Computed values

Compound; System; Theory; Remark; Result
clean silicon (100) surface with p(2×2) ordering of buckled dimers; reaction PH2(tBu) → PH2* + tBu* (PH2(tBu) = (tert-butyl)phosphine), simulation cell cross-section 1.18 nm²; r2SCAN+rVV10; -; lower bound on the imaginary frequency along the reaction coordinate at the transition state 201 cm-1
H-terminated Si0.5Ge0.5(100)-(2×1) with one H per dimer atom; "etch step (*Si)Si(OH)3 + H2O(g) → *SiH + Si(OH)4(g) (H2O breaking the last Si-Si back bond; once the site has reacted with 2 H2O), starting coordination of the Si site: 3 O at 1.63, 1.64, 1.65 Å + 1 Si at 2.36 Å, scissile bond 2.36 Å, A_cell = 1.22 nm²"; r2SCAN+rVV10; "one random arrangement of the alloy; so low a frequency is only rough"; TS imag. freq. (lower limit) 153 cm-1
α-cristobalite SiO2(101) with single silanols (one OH per surface Si) at 4.9 per nm²; "reaction O-Hf(NEt2)3* + H2O → O-Hf(NEt2)2(OH)* + HNEt2 (co-reactant's ligand exchange; following O-H* + Hf(NEt2)4 → O-Hf(NEt2)3* + HNEt2; the grafted Hf is bonded to one O and one OH of the surface), periodic surface cell, 1.63 nm²"; r2SCAN+rVV10; -; lower-bound estimate of the transition structure's imaginary frequency 27 cm-1
(111)-oriented germanium in which every top surface atom carries one H atom; etch step (*Ge)3GeH + HF(g) + NH3(g) → (*Ge)3GeF + H2(g) + NH3(g) (HF replacing H, with NH3 as the proton's relay), supercell cross-section 1.25 nm²; r2SCAN+rVV10; -; TS imag. freq. (lower limit) 612 cm-1
amorphous Si3N4 with NH2 and NH surface densities of 4.3 and 4.3 nm⁻²; "etch step (*N)2SiF2 + HF(g) + H2O(g) → (*N)SiF3 + *NH + H2O(g) (HF breaking the Si-N back bond, with H2O as the proton's relay; once the site has reacted with 1 HF), Si site, starting coordination 2 F (1.59, 1.61 Å) + 2 N (1.73, 1.75 Å), rupture of the 1.73 Å bond, lateral cell area 1.16 nm²"; r2SCAN+rVV10; "one patch of a glass that a learned potential made; one site of one small amorphous model; the surface is metastable, as it has a lower form; so low a frequency is only rough"; TS imag. freq. (lower limit) 137 cm-1